Calculated properties

Formula; Space group; Case; Method; Remark; Defect formation energy [eV]
RhPd₈; I4/mmm, No. 139; neutral H in an interstitial position, 27-atom host supercell, Rh-rich regime; r2SCAN+SOC; doubtful: it includes the strain energy of another functional's geometry; -0.03